DFT results

DFT (LDA) gives tetragonal SrMnNiAs₂ in I4̄m2 a density of states within about 0.2 eV of the Fermi energy of 0.568 states/eV per atom and a largest atomic spin magnetic moment of 0.000 Bohr magnetons. PBEsol+DMFT gives tetragonal WFe₂Ni in P4/mmm (+1.6% (001) biaxial strain) a largest persistent d-electron local moment in the paramagnet of 0.500 Bohr magnetons, a largest instantaneous d-shell magnetic moment of 1.826 Bohr magnetons and a quasi-particle mass in units of the bare band mass of 1.657. HSEsol gives hexagonal NiAg₃ in P6₃/mmc a density of states within about 0.2 eV of the Fermi energy of 0.290 states/eV per atom. DFT-HSE06 predicts that monoclinic sodium aurate in C2/m (remark: doubtful: it includes the strain energy of another functional's geometry) has a formation energy from the elements of -0.74 eV/atom. MACE-MPA-0 (machine-learned potential) predicts that tetragonal AgCo₃CuAl₃ in P4mm has a polycrystalline shear modulus in the Voigt-Reuss-Hill approximation of 31.09 GPa, a Young's modulus E in the Hill approximation of 86.92 GPa, a C11 of 150.7 GPa, a C12 of 149.0 GPa, a C13 of 127.2 GPa and a C33 of 168.9 GPa. DFT-r2SCAN gives cubic VRuFeIn in F4̄3m (at the lattice parameters of TaRuFeIn) (remark: doubtful) a magnetization M of 0.40 μB/atom. DFT-r2SCAN predicts that tetragonal MgCd₂ZnS₄ in P4̄2m has a V/N of 23.1 A^3/atom. DFT-HSE06 predicts that tetragonal Sc₅MnPd₄ in P4/mmm (ferromagnetic) has a density of states within about 0.4 eV of the Fermi energy of 0.521 states/eV per atom and an electron spin polarization in an energy window around EF of -9.17 %.